Formula & Case & Theory & Remark & Result \\
\hline
In-Ga-Zn oxide (amorphous, 2:1:2 metal atomic ratio) & In atom (bonded to 6 O; to 5 O without the defect; 2.81 Å from the defect) at interstitial H (charge -1; as a hydroxyl; nearest metals Zn at 2.5 Å, In at 2.6 Å, Ga at 2.6 Å, Zn at 2.6 Å and Zn at 2.7 Å) & LAK on r2SCAN geometries & such values missed their lab check, which had only other elements; a learned potential made the glass; it may ionize in a larger cell; metals trap two of the electrons, and in HSE06 such forms are almost never as stable as charge +1 & quadrupole coupling constant C_Q of ¹¹⁵In 185 MHz \\
the aqueous cleavage of the Ge-O bond of GeH2(SiH3)-OH (a cluster model of SiGe) by acid hydrolysis with H3O⁺ & 3 further explicit waters, etchant at 1 mol/L, associative path & PBE0-D3(BJ)/SMD//B3LYP-D4 & this method missed its lab check & ΔGRC relative to isolated reactants (T = 25 °C) 16.8 kJ/mol; ΔG‡(TS1) vs. separated reactants (Ge–O formation + H transfer, 25 °C) 31.4 kJ/mol; Gibbs free energy of the intermediate (adduct) relative to the separated reactants at 25 °C 24.1 kJ/mol; relative Gibbs energy of the post-reaction complex (25 °C, separated reactants as zero) 16.7 kJ/mol \\
Hf₀.₅Zr₀.₅O₂ in the polar orthorhombic Pca2_1 structure with Gd replacing 3.12% and Ga replacing 3.12% of the cations, charge-balanced by vacancies on 1.56% of the O sites & stress-free, one quasi-random Hf15Zr15GdGaO63 cell, single domain, axis 1 the long one and 3 along the polarization as counted from fluorite & r2SCAN & not checked against measurements & d33 -1.3 pm/V; d31 -3.3 pm/V; d32 -2.2 pm/V; d15 -2.8 pm/V; d24 10.0 pm/V; d33,f piezo coefficient of a clamped thin film (c-axis direction) -2.90 pm/V \\
isolated Ag⁰–Ir⁰ atom pair & lowest electronic state found & scalar-relativistic r2SCAN & - & energy of the next electron configuration found above the lowest at 1.6 Å separation 0.23 eV; energy of the next electron configuration found above the lowest at 1.8 Å separation 0.04 eV; energy of the next electron configuration found above the lowest at 2 Å separation 0.12 eV; energy of the next electron configuration found above the lowest at 2.2 Å separation 0.09 eV; energy of the next electron configuration found above the lowest at 2.4 Å separation 0.06 eV \\
interstitial H near the interface of SiO2 on the polar faces of 4H-SiC & 0.3 Å into the amorphous SiO2 from interface 2, the C face, (000-1), of 4H-SiC against SiO2, bonded to 1 C + 1 Si at charge +1, bonded to 1 Si at charge -1 & r2SCAN & one site in one model; the same calculation in HSE06 missed its lab check & (+1/0) charge transition level above the VBM of 4H-SiC 1.12 eV \\
4H-silicon carbide & magnesium at the silicon position, 4H polytype, charge 0, spin 1, on the quasi-cubic site of Si, about Cs symmetry, nucleus: Si with 4 C at 1.85 to 1.90 Å, 3.76 Å from the atom with the most spin, mean of 2 alike & DD-PBE0 on HSE06 geometries & the isotropic part lacks core polarization & A_iso(²⁹Si) 12.1 MHz; axial component b of the ²⁹Si hyperfine tensor (A∥ = a + 2b) -0.97 MHz \\
In-Ga-Zn oxide (amorphous, 1:2:1 metal atomic ratio) & Ga atom (bonded to 4 O; 3.19 Å from the defect) at interstitial H (charge -1; as H on metal; nearest metals In at 1.8 Å, Ga at 2.2 Å, Ga at 2.7 Å, Zn at 3.1 Å and In at 3.1 Å) & r2SCAN & such values missed their lab check; a learned potential made the glass; usually not the lowest form at this charge & nuclear quadrupole coupling constant C_Q of ⁷¹Ga -18.0 MHz; EFG asymmetry parameter η 0.37 \\
aqueous conversion of [Ni(C6H4O2)2(H2O)2]²⁻ (octahedral, triplet, ligand bound by 4 phenolic O) to [Ni(C6H4O2)2]²⁻ (square planar, singlet, ligand bound by 4 phenolic O) & balanced by liquid water; ligand, in any protonation state: catecholate & r2SCAN-D4/SMD//B3LYP-D4 with no outer waters & not checked against measurements & ΔG°(25 °C) -2.2 kJ/mol \\
breakdown of RhH(CO)₄ already adsorbed on rhodium (111) into RhH(CO)₃* and CO* & - & r2SCAN+rVV10//rev-vdW-DF2 & this method puts whole depositions too far uphill; a bond is so stretched that an adsorbate may be little more than its pieces; the slab's lower magnetic state isn't used & reaction energy with each species adsorbed separately -1.15 eV \\
Lu/Ta co-substituted Pca2₁ ZrO₂ (Lu on 12.5% of cation sites, Ta on 12.5% of cation sites) & stress-free, one quasi-random Zr24Lu4Ta4O64 cell, uniform polarization reversal with the polar and spacer layers swapping roles & r2SCAN & not checked against measurements; another path to the same state is lower & polarization switching barrier 53.7 meV per formula unit \\
low-density a-InGaZnO₄ (ρ = 5.24 g/cm³) & Zn atom (bonded to 4 O; 3.72 Å from the defect) at interstitial H (charge -1; as a hydroxyl; nearest metals Zn at 2.4 Å, Ga at 2.6 Å, In at 2.6 Å, In at 2.7 Å and Ga at 2.9 Å) & r2SCAN & not checked against measurements; a learned potential made the glass; metals trap two of the electrons, and in HSE06 such forms are almost never as stable as charge +1; without the cell's charged background, about 0.2 eV higher per unit of positive charge; with the core hole its sign may differ & ΔEB(Zn 1s, initial state) with respect to the pristine-film Zn average -0.27 eV; initial-state Zn 1s core-level binding energy shift relative to the same atom in the defect-free structure -0.11 eV \\
O vacancy near the monoclinic-HfO₂(001)/amorphous-SiO₂ interface & 2.2 Å into the amorphous SiO2 from interface 1, total charge 0, reaction: among the atoms of Si-Si + a free H atom, a step that breaks Si-Si and Si-O and forms Si-H & LC-ωPBE & one path at one site in one model; not checked against measurements & energy of the initial state relative to the neutral site alone and a free H atom 0.03 eV; energy of the final state relative to the neutral site alone and a free H atom -1.14 eV \\